Computed values

compound  case  functional  r(O-Ba) at the TS, bond formed [Å]  r(H-F) at the TS, bond formed [Å]  interatomic H-O distance in the activated complex (bond cleaved by the reaction) [Å]  F–Ba separation at the saddle point (shortest of 3 bonds broken in the reaction) [Å]  length of the longest of 3 scissile F-Ba bonds in the transition-state geometry [Å]  lower bound on the imaginary frequency of the transition state [cm-1]
(111) surface of BaF₂  ligand transfer F* + Hacac → acac* + HF, which hands acac to a top Ba atom (originally bonded to 7 F), in-plane supercell area: 1.48 nm2  r2SCAN+rVV10  3.53  0.93  2.25  3.87  6.40  450